Formula & Symmetry & System & Functional & Remark & Result & experiment \\
\hline
zinc-blende ZnSe & F-43m & -1.5% uniaxial strain along [001] & DFT-r2SCAN & - & ρ_calc 5.293 g/cm^3; average nearest-neighbor distance 2.450 angstrom; distance from zinc to the closest atom in its first coordination shell 2.450 angstrom; longest Zn–neighbour distance in the first coordination sphere 2.450 angstrom; mean ε_trans 0.563 % & unstrained ZnSe (cubic, F-43m): density = 5.262 g/cm³ (single crystal, 298 K) \\
Ba2Zn4BiP3 & C222 & - & DFT-r2SCAN & - & ρ_calc 6.196 g/cm^3; average nearest-neighbor distance 2.734 angstrom; unit cell dimension a 6.426 angstrom; cell parameter along the b axis 9.982 angstrom; cell parameter along the c axis 7.003 angstrom; mean separation ⟨d⟩ between bismuth and its 4 closest neighbors 2.859 angstrom & - \\
Hf6Ga2C & P4/mmm & - & DFT-r2SCAN & - & ρ_calc 12.14 g/cm^3; average nearest-neighbor distance 2.586 angstrom; unit cell dimension a 4.418 angstrom; cell parameter along the c axis 8.566 angstrom; mean first-shell distance at the Hf site 2.897 angstrom & - \\
Ba2CoSn & R3m & - & DFT-r2SCAN & - & ρ_calc 4.458 g/cm^3; average nearest-neighbor distance 3.109 angstrom; unit cell dimension a 4.718 angstrom; cell parameter along the c axis 26.21 angstrom; ⟨dNN⟩ (Sn site, 3-fold coordination) 2.724 angstrom & - \\
Hf2TaMoS4Se4 & C2/m & - & r2SCAN+D3(BJ) & not the ground state & ρ_calc 6.647 g/cm^3; average nearest-neighbor distance 2.524 angstrom; unit cell dimension a 12.09 angstrom; cell parameter along the b axis 7.175 angstrom; cell parameter along the c axis 8.598 angstrom; β (conventional cell) 133.8 degrees & - \\
ScTiFeRe3 & R3m & - & DFT-r2SCAN & - & ρ_calc 12.24 g/cm^3; average nearest-neighbor distance 2.710 angstrom; unit cell dimension a 5.136 angstrom; cell parameter along the c axis 12.61 angstrom; mean separation ⟨d⟩ between iron and its 6 closest neighbors 2.571 angstrom; mean separation ⟨d⟩ between rhenium and its 6 closest neighbors 2.569 angstrom & - \\
ordered Na0.5K0.5Br & Fm-3m & - & DFT-r2SCAN & - & ρ_calc 3.230 g/cm^3; average nearest-neighbor distance 3.334 angstrom; unit cell dimension a 7.699 angstrom; ⟨dNN⟩ (Na site, 8-fold coordination) 3.334 angstrom & - \\
TcNiPdSe6 & P312 & - & r2SCAN+rVV10 & - & ρ_calc 6.736 g/cm^3; average nearest-neighbor distance 2.442 angstrom; unit cell dimension a 6.313 angstrom; cell parameter along the c axis 5.263 angstrom; ⟨dNN⟩ (Tc site, 6-fold coordination) 2.520 angstrom & - \\